Crystal & System & Functional & Remark & ε(+2/+1) − E_VBM (orthorhombic Hf0.5Zr0.5O2) [eV] \\
\hline
V_O–2H complex near the o-Hf0.5Zr0.5O2(100)/a-SiO2 interface & 5.7 angstroms inside the SiO2 (amorphous) from interface 1 & DFT-HSE06 & one site in one model; one charge is only metastable; includes a wider rearrangement of the stack; this method missed its lab check & 5.77 \\